| Compound | Theory | Remark | Calculated electronic gap counting tail states [eV] |
|---|---|---|---|
| non-crystalline Si-Sc-La-O-N (cation ratio Si:Sc:La = 57:24:19, N/(N+O) = 0.27) | hybrid DFT (HSE06) | a learned potential made the glass | 4.532 |
| non-crystalline Mg0.44Al0.29Si0.27Ox | hybrid DFT (HSE06) | a learned potential made the glass | 5.242 |
| non-crystalline Si0.63Al0.28La0.09Ox | DFT (r2SCAN) | a learned potential made the glass | 4.483 |
| non-crystalline Al0.72Sr0.16Si0.12Ox | hybrid DFT (HSE06) | a learned potential made the glass | 5.234 |